First-principles data

Formula; System; Functional; Remark; Result
α-quartz GeO2; nearest-neighbor H_i–V_O pair, in its lowest form at each charge; HSE06; not checked against measurements; "change in formation energy at a hydrostatic volume change of -1.5% (charge +1, Fermi level at the valence band top) -41 meV; change in formation energy at a hydrostatic volume change of +1.5% (charge +1, Fermi level at the valence band top) 41 meV; change in formation energy at -2% biaxial strain in the (001) plane (charge +1, Fermi level at the valence band top) -75 meV; change in formation energy at +2% biaxial strain in the (001) plane (charge +1, Fermi level at the valence band top) 92 meV; change in formation energy at -1% strain under uniaxial stress along [100] in the most favourable orientation (charge +1, Fermi level at the valence band top) -32 meV; change in formation energy at +1% strain under uniaxial stress along [100] in the most favourable orientation (charge +1, Fermi level at the valence band top) 0 meV"
diamond cubic Si; nearest-neighbor H_i–C_i pair, in its lowest form at each charge; HSE06; -; "change in formation energy at a hydrostatic volume change of -1.5% (charge +1, Fermi level at the valence band top) 101 meV; change in formation energy at a hydrostatic volume change of +1.5% (charge +1, Fermi level at the valence band top) -98 meV; change in formation energy at -2% biaxial strain in the (001) plane in the most favourable orientation (charge +1, Fermi level at the valence band top) -56 meV; change in formation energy at +2% biaxial strain in the (001) plane in the most favourable orientation (charge +1, Fermi level at the valence band top) -160 meV; change in formation energy at -1% strain under uniaxial stress along [110] in the most favourable orientation (charge +1, Fermi level at the valence band top) -12 meV; change in formation energy at +1% strain under uniaxial stress along [110] in the most favourable orientation (charge +1, Fermi level at the valence band top) -49 meV"